- ordered Sc₁.₅Al₀.₅N in P6₃/mmc: r²SCAN+rVV10 formation enthalpy -1.62 eV atom⁻¹
- GaCd₂NaTe₄ in Pmn2₁: DFT-r2SCAN formation enthalpy -0.63 eV atom⁻¹
- Ti₂La₂Si₂O₁₁ in P2₁/c: DFT-r2SCAN formation enthalpy -3.38 eV atom⁻¹
- K2Dy2Cu4Sc2S9 in C2/m: DFT-r2SCAN formation enthalpy -1.61 eV atom⁻¹
- Ir₂OsMo in P2/m: DFT-r2SCAN formation enthalpy -0.22 eV atom⁻¹
- Ru3Ir2ZnSi4 in P4/mmm: DFT-r2SCAN formation enthalpy -0.59 eV atom⁻¹
- Au₂Ta₂TiC₂ in R3̄m: DFT-r2SCAN formation enthalpy -0.60 eV atom⁻¹
- Ga₇Pd₁₆Hf₆ in Fm3̄m: DFT-r2SCAN formation enthalpy -0.74 eV atom⁻¹
- MnCa₃N₃ in R3̄: DFT-r2SCAN formation enthalpy -1.01 eV atom⁻¹
- Ga₂₆TlSbAs₂₆ in F4̄3m: r²SCANh formation enthalpy -0.45 eV atom⁻¹
- V₄Sc₂AgKO₁₄ in P2₁: DFT-HSE06 formation enthalpy -2.59 eV atom⁻¹
- PdMo in P4/nmm, ISPIN = 1: DFT-r2SCAN formation enthalpy -0.02 eV atom⁻¹
- Be₁₃Ba in Fm3̄c: DFT-r2SCAN formation enthalpy 0.04 eV atom⁻¹
- KSbS₂ in P2/c: DFT-PBEsol formation enthalpy -0.72 eV atom⁻¹
- BiSi₃Te₆ in C2/m: r²SCAN+rVV10 formation enthalpy -0.13 eV atom⁻¹
- MnFeSi2 in Fm-3m: DFT-r2SCAN formation enthalpy -0.20 eV atom⁻¹